With DFT (PBE), we obtain for a neutral Pt vacancy in a sheet of PdPtS4 (36-atom simulation cell, with respect to the elemental phases) a formation energy of 4.57 eV.